Simulation summary

LAK on r2SCAN geometries run on amorphous InGaZnO4 (cooled at 3 K/ps), In atom (neighbours O at 2.03, 2.13, 2.16, 2.22 and 2.29 Å; nearest metal Zn at 3.07 Å; 2.91 Å from the defect) at interstitial H (charge +1; as a hydroxyl; nearest metals Zn at 2.4 Å, Zn at 2.4 Å, In at 2.6 Å, Zn at 2.7 Å and In at 2.9 Å) (remark: such values missed their lab check, which had only other elements; a learned potential made the glass) finished: nuclear quadrupole interaction constant C_Q(¹¹⁵In) = -257 MHz, asymmetry ηQ of the quadrupole coupling tensor = 0.62